When the reaction MoO2(CH3C(O)CC(CH3)O)(acac)* → MoO2(acac)* + CH3C(O)CC(CH3)O* on Mo(110) (acac: acetylacetonate) is calculated with rev-vdW-DF2 (remark: this method missed its lab check; close to its periodic image, so may depend on the cell's size; the barrier may be too low, as DFT didn't follow the whole path; the barrier may be far too high, as the path may not begin at the reactant's lowest pose), the activation barrier relative to the adsorbed reactant is 0.70 eV. When the reaction O(g) → O(surface) on O/RuAl(110) with 4.0 O atoms nm⁻² adsorbed on the originally clean surface (surface area of 1.00 nm² per cell) is calculated with r²SCAN+rVV10 (remark: this method missed its lab check; r2SCAN+rVV10's magnetism here may be an artefact; this coverage is unstable against its neighbours, or a lower structure was missed), the coverage-averaged reaction energy, 0 → this coverage is -6.13 eV. We ran LAK + Boltzmann transport with a constant mean free path on YPdPb [P-62m] (r2SCAN structure) (remark: not checked against measurements) and found that its transverse ordinary magnetoresistance Δρ/ρ0 (three-axis mean, B × mean free path = 100 T·nm) is 1.4 %, its transverse ordinary magnetoresistance Δρ/ρ0 (three-axis mean, B × mean free path = 1000 T·nm) is 44 %, its three-axis-averaged longitudinal orbital magnetoresistance at Bλ = 100 T·nm is 0.54 % and its three-axis-averaged longitudinal orbital magnetoresistance at Bλ = 1000 T·nm is 16 %. We ran ωB97M-V//r²SCAN+rVV10 on the reaction O-H* + HfCp(OMe)3 → O-Hf(C5H5)(OMe)2* + MeOH (HfCp(OMe)3 = (cyclopentadienyl)trimethoxohafnium) at a full inhibitor layer of bis(dimethylamino)dimethylsilane (bound by SiMe2(NMe2)2 + H* → SiC4H12N* + C2H7N; 2.1 per nm²), less one molecule per cell, on amorphous SiO₂ film surface with an areal OH density of 4.1/nm² (A = 1.45 nm² per cell) (remark: not checked against measurements; one patch of a glass that a learned potential made; the reference layer relaxed to a lower form; the slab has a lower form) and found that its apparent activation energy relative to the separated reactants is -0.74 eV, its energy barrier with respect to the adsorbed state is 0.23 eV, its inhibitor-induced shift in transition-state energy (inhibited minus uninhibited surface, each at its best site) is 0.33 eV, its E(adsorbed products) − E(separated reactants) is -1.14 eV and its reaction energy to the fully separated products, referenced to the separated reactants is -0.71 eV. When gaseous Sn(O)Me (name: methyloxotin) is calculated with binary-encounter-Bethe (BEB) theory on Hartree-Fock orbitals with an ωB97M-V threshold (remark: not checked against measurements; its ionization threshold is unsure), the maximum total ionisation cross section by electron impact is 8.12 Å² and the electron ionization (EI) cross-section peak energy is 68 eV. We ran scalar-relativistic CCSD(T) on a two-atom system of uncharged Zn and Cd in free space (ΔE = E_pair − ΣE_atom, lowest electronic state identified) (remark: not checked against measurements) and found that its energy relative to the separated atoms at R = 1.5 Å is 19.05 eV, its energy relative to the separated atoms at R = 1.6 Å is 12.74 eV, its energy relative to the separated atoms at R = 1.8 Å is 5.865 eV, its energy relative to the separated atoms at R = 2 Å is 2.784 eV, its energy relative to the separated atoms at R = 2.2 Å is 1.350 eV and its energy relative to the separated atoms at R = 2.4 Å is 0.662 eV. When the reaction Mg* + 2 Cl* + 2 CF3COOH(g) → Mg vacancy + Mg(CF3COO)2(g) + 2 HCl(g) at a top Mg atom (originally bonded to 5 Cl) on MgCl₂(10-14) (surface area of 1.56 nm² per cell) is calculated with ωB97M-V//r²SCAN+rVV10 (remark: r2SCAN+rVV10 missed its lab check on which materials etch), the overall energy of reaction per atom etched is 2.92 eV. We ran PBEsol at r²SCAN's lattice on Ca on Ga's site next to P on N's site in wurtzite GaN [P63mc] (charge +1, C1 symmetry, local vibrational mode: the 2nd highest of 3, in a phonon gap) (remark: its lab check passed, but had no case like this) and found that its harmonic frequency is 438 cm-1. When a two-atom system of uncharged F and Se in free space (ΔE = E_pair − ΣE_atom, lowest electronic state identified) is calculated with scalar-relativistic r²SCAN (remark: not checked against measurements), the energy relative to the separated atoms at R = 1 Å is 38.79 eV, the energy relative to the separated atoms at R = 1.1 Å is 20.12 eV, the energy relative to the separated atoms at R = 1.2 Å is 9.328 eV, the energy relative to the separated atoms at R = 1.3 Å is 3.132 eV, the energy relative to the separated atoms at R = 1.4 Å is -0.359 eV and the energy relative to the separated atoms at R = 1.5 Å is -2.243 eV. We ran PBE0-D3(BJ)//ωB97X-D3(BJ) on the ionizing collision of an electron with a free GeHF molecule producing GeH + F⁺ + 2e (remark: not checked against measurements) and found that its thermodynamic energy threshold E_thr at 0 K is 22.59 eV. When the gas-phase reaction Al(CH3CH(CH2)CH3)2Br → Al(CH3CH(CH2)CH3)Br + CH3CH(CH2)CH3 is calculated with ωB97M(2)//PBE0-D3(BJ) (remark: not checked against measurements), the ΔH_rxn at 298 K is 333.2 kJ mol⁻¹. When the reaction O-H* + O-Sn(NMe2)3* → (O)2Sn(NMe2)2* + HNMe2 (later ligand exchange; following O-H* + Sn(NMe2)4 → O-Sn(NMe2)3* + HNMe2; the grafted Sn is bonded to two O of the surface) on OH-covered a-InGaZnO₄ with 6.9 OH nm⁻² (A = 1.16 nm² per surface cell) is calculated with RPBE//r²SCAN+rVV10 (remark: not checked against measurements; one patch of a glass that a learned potential made; other bonds change too), the energy change of reaction, final state = separated products is 1.06 eV, the energy of reaction to the adsorbed products (desorption not included) is 0.39 eV and the desorption energy of the volatile product is 0.68 eV. We ran harmonic transition-state theory on rev-vdW-DF2 on the loss of one O atom from adsorbed HCHO to the Ru(0001) surface, leaving CH₂* and O* (remark: this method missed its lab check on barriers) and found that its log10 of the forward rate coefficient in s⁻¹ at 200 °C is 5.0, its log10 of the forward rate coefficient in s⁻¹ at 300 °C is 6.5, its log10 of the forward rate coefficient in s⁻¹ at 400 °C is 7.6, its log10 of the reverse rate constant in s⁻¹ at 300 °C, per site at unit coverages is -4.6 and its log10 of the reactive sticking coefficient at 300 °C is 0.0. When acetic acid adsorbed on amorphous TiO₂ film surface with an areal OH density of 4.1/nm² (1.46 nm² periodic slab, gas held at 10 Pa) is calculated with transition-state theory on optB88-vdW//r²SCAN+rVV10 (remark: not checked against measurements; one patch of a glass that a learned potential made), the log10 of the equilibrium site occupancy (fraction of sites) by the intact molecule at 250 °C, neglecting reactions is -2.2. When cyclo[CH(Si)CHCHCHCH]/PtSi(011), Si-terminated (axes b < a < c) is calculated with rev-vdW-DF2 (remark: this method missed its lab check), the energy of formation from SiH₄(g), CH₄(g) and H₂(g) is 4.52 eV. We ran r²SCAN+rVV10 on the etch step (*Si)2(*SiH)SiH + HF(g) + NH3(g) → (*Si)2(*SiH)SiF + H2(g) + NH3(g) (HF replacing H, with NH3 as the proton's relay) on dimer-reconstructed Si(100)-(2×1) surface with each dimer atom capped by one H (surface area of 1.18 nm² per cell) (remark: the saddle covers only a later part of the step) and found that its silicon-fluorine distance in the transition-state geometry, for the bond that forms is 1.65 Å, its nitrogen-hydrogen distance in the transition-state geometry, for the bond that forms is 1.02 Å, its H-H distance at the transition state (a bond that the reaction forms) is 1.05 Å, its interatomic F-H distance in the activated complex (bond cleaved by the reaction) is 2.76 Å, its interatomic N-H distance in the activated complex (bond cleaved by the reaction) is 1.26 Å and its interatomic Si-H distance in the activated complex (bond cleaved by the reaction) is 1.75 Å. When (3-dimethylaminopropyl)dimethylindium adsorbed on bare bixbyite In2O3(111) (molecularly adsorbed at 0.56 per nm²) is calculated with r²SCAN+rVV10 (remark: partly dissociated, with a bond stretched by over 18%; electrons probably enter the slab's conduction band, so it's sensitive to the cell and method; a lower structure may have been missed), the Q_Bader(adsorbate), net is 1.24 e and the E_vac(after adsorption) − E_vac(before adsorption) is -1.65 eV. We ran DD-PBE0 on HSE06 geometries on N on O's site in rutile SnO2 [P42/mnm] (charge 0, spin 1/2, about C2v symmetry, nucleus: Sn with 5 O at 2.05 to 2.08 Å and 1 N at 2.11 Å, 2.11 Å from the atom with the most spin, mean of 2 alike) (remark: the isotropic part lacks core polarization) and found that its a_iso(¹¹⁹Sn) is 345 MHz and its anisotropic part (A∥ − a)/2 of the ¹¹⁹Sn hyperfine interaction is 9.97 MHz. We ran DFT-r2SCAN on Sc substituting for Ti at the I2 intrinsic stacking fault on (0001) in Ti [P6₃/mmc] (remark: not checked against measurements) and found that its E_seg at the site nearest the fault plane, negative for binding is 0.055 eV and its E_seg at the most stable site near the fault, negative for binding is 0.003 eV. We ran PBEsol ΔSCF on r²SCAN+rVV10 geometries on an F atom (bonded to Hf; accepting an H bond from O; one of 3 alike) of intact adsorbed HfF4 on (0001)-oriented α-Al₂O₃ with its surface hydroxylated to 15.3 bridging OH per nm² (adsorbate coverage of 0.73 per nm²) (remark: its lab check passed, but had no case like this) and found that its BE(F 1s) relative to E_vac of the surface prior to adsorption (single-line experimental calibration) is 688.27 eV. When the initial uptake of Hf(NO3)4 after the inhibitor (dimethylamino)trimethylsilane (100 Pa; a layer with a one-molecule gap in each cell wherever it stays) on bare W(110) versus amorphous SiO2 with 4.1 OH per nm² (precursor at 10 Pa) is calculated with transition-state theory on r²SCAN+rVV10 (no better than guessing on published processes) (remark: this method missed its lab check on sticking probabilities; first steps on ideal surfaces, not a film's selectivity; one patch of a glass that a learned potential made; the slab has a lower form; this approach missed its lab check on selectivity; uptake on SiO2 may be too high; uptake on W(110) may be too high), the orders of magnitude by which uptake on W(110) is faster than on SiO₂ at 150 °C is 3.3 and the orders of magnitude by which uptake on W(110) is faster than on SiO₂ at 250 °C is 2.9. We ran ωB97M-V/SMD//B3LYP-D4 with no outer waters on the aqueous conversion of [Ce(C5H7O2)(OH)(H2O)5]⁺ (dodecahedral, doublet, ligand bound by 2 carbonyl O) to [Ce(C5H7O2)(OH)(H2O)3]⁺ (octahedral, doublet, ligand bound by 2 carbonyl O) (balanced by liquid water; ligand, in any protonation state: acetylacetonate) (remark: not checked against measurements) and found that its Gibbs energy change under standard-state conditions at 25 °C is -0.8 kJ mol⁻¹. We ran PBE0-D3(BJ) on gaseous Ga(MeCp)3 and found that its total dipole moment is 0.55 D, its ε_HOMO is -5.97 eV, its calculated HOMO–LUMO gap is 5.17 eV, its ZPE is 872.8 kJ mol⁻¹, its S°_298 is 614 J/(mol K) and its harmonic wavenumber of the most intense infrared absorption is 847 cm-1. We ran rev-vdW-DF2 on 2-atom Ta nucleus on a substrate-free MoS₂ monolayer with one S vacancy for every 16 top S sites (lowest-energy isomer identified, without surface reaction) (remark: the same calculation in r2SCAN+rVV10 missed its lab check; each separated part has a vacancy of its own; rests on an intact structure that is metastable against reacting with the surface; the program warned about an electronic state; the flat form isn't level) and found that its Eb/n relative to isolated adatoms (positive = attractive) is -0.41 eV and its dissociation energy for loss of one atom as an isolated adatom is -0.83 eV. We ran DFT-HSE06 on a H interstitial defect paired with a missing O atom in alpha-quartz GeO₂ (charge 0, spin 1/2, about C1 symmetry, nucleus: O with 2 Ge at 1.72 to 1.81 Å, 1.81 Å from the atom with the most spin) (remark: this charge is never the stable one) and found that its p-projected spin magnetization within the atom's PAW sphere is 0.054 electrons. We ran harmonic transition-state theory on r²SCAN+rVV10//rev-vdW-DF2 on the loss of one B atom from adsorbed BBB to the Ir(111) surface, leaving B2* and B* (remark: the same calculation in rev-vdW-DF2 missed its lab check on barriers) and found that its log10 of the forward rate coefficient in s⁻¹ at 200 °C is 5.8, its log10 of the forward rate coefficient in s⁻¹ at 300 °C is 7.1, its log10 of the forward rate coefficient in s⁻¹ at 400 °C is 8.0 and its log10 of the reverse rate constant in s⁻¹ at 300 °C, per site at unit coverages is 5.6. We ran DFT (LDA) on polar orthorhombic (Pca21) Hf0.5Zr0.5O2 with Gd on 3.12% of the cation sites, Ga on 3.12% of the cation sites and compensating vacancies on 1.56% of the O sites (stress-free, one quasi-random Hf15Zr15GdGaO63 cell, single domain, axis 1 the long one and 3 along the polarization as counted from fluorite) (remark: not checked against measurements) and found that its d33 is -2.5 pm/V, its d31 is 0.9 pm/V, its d32 is -2.9 pm/V, its d15 is 0.2 pm/V, its d24 is 12.4 pm/V and its d33,f (clamped film, along c) is -3.26 pm/V. We ran RPBE//rev-vdW-DF2 on MoNF₄* dissociation to MoF₄* and N* on β-Mo₂N(001) (Mo/N termination) and found that its activation barrier relative to the adsorbed reactant is 1.80 eV. We ran RPBE ΔSCF on r²SCAN+rVV10 geometries on a Br atom (bonded to 3 W of the surface) of reacted HBr (split into Br (on W) and H (on W)) on uncovered (110) face of tungsten (adsorbate coverage of 0.88 per nm²) (remark: its lab check passed, but had no case like this; other products may be lower) and found that its Br 3d5/2 binding energy (referenced to the Fermi level, calibrated to one measured line) is 69.94 eV. We ran DD-PBE0 on HSE06 geometries on a W interstitial defect in 4H-SiC (4H polytype, charge +1, spin 1/2, about C3v symmetry, nucleus: C with 4 Si at 1.88 to 1.89 Å, 5.06 Å from the atom with the most spin, mean of 3 alike) and found that its isotropic ¹³C hyperfine coupling constant is 7.71 MHz, its dipolar part of the ¹³C hyperfine interaction, (A∥ − A_iso)/2 is 0.59 MHz and its Voronoi spin population of the atom is 0.005 electrons. We ran HSE06 on r²SCAN geometries on an O atom (bonded to 3 Ga; 3.16 Å from the defect) at interstitial H (charge +1; as a hydroxyl; nearest metals Ga at 2.4 Å, Ga at 2.5 Å, Ga at 2.8 Å, Ga at 3.3 Å and Ga at 3.3 Å) in am-Ga₂O₃ (remark: such values missed their lab check; a learned potential made the glass; includes a lasting rearrangement of the glass) and found that its C_Q(¹⁷O) is 5.10 MHz. When tetragonal (P42/nmc) Hf₀.₅Zr₀.₅O₂ doped with 3.12 at.% Si (cation basis) (cell and ions relaxed to zero stress, single Zr₁₆Hf₁₅SiO₆₄ SQS cell) is calculated with DFT-r2SCAN (remark: not checked against measurements; the tetragonal cell has distorted in this method), the shortest edge length of the pseudo-cubic unit cell is 5.071 Å, the intermediate pseudocubic lattice parameter is 5.085 Å and the maximum pseudocubic lattice parameter is 5.232 Å.